C8H9N3 (space group P2_1/c) / r2SCAN+rVV10 / average atomic basin volume of carbon from Bader analysis: 9.6 Å³ / average atomic basin volume of hydrogen from Bader analysis: 6.0 Å³ / average atomic basin volume of nitrogen from Bader analysis: 14.9 Å³
BaRhSn2 (space group Cmcm) / r2SCAN meta-GGA / average atomic basin volume of barium from Bader analysis: 28.2 Å³ / average atomic basin volume of rhodium from Bader analysis: 23.3 Å³ / average atomic basin volume of tin from Bader analysis: 28.0 Å³